Simulation summary

Crystal & Symmetry & Theory & Formation energy difference (RPA − DFT) [eV atom⁻¹] \\
\hline
Sc$_{2}$Sb (scandium antimonide) & P4/nmm, no. 129 & derived from VASP (r²SCAN) and from the RPA on formation and cohesion (on r²SCAN's orbitals) & 0.045 \\
half-Heusler LiMgAs & - & derived from VASP (r²SCAN) and from the RPA on formation and cohesion (on r²SCAN's orbitals) & 0.007 \\
BaMg$_{6}$Hg$_{4}$ intermetallic & P$\bar{6}$m2, no. 187 & derived from VASP (r²SCAN) and from the RPA on formation and cohesion (on r²SCAN's orbitals) & 0.025 \\
CuTaNbS$_{4}$ (copper tantalum niobium sulfide) & P3m1, no. 156 & derived from ABINIT (r²SCAN) and from the RPA on formation and cohesion (on r²SCAN's orbitals) & 0.032 \\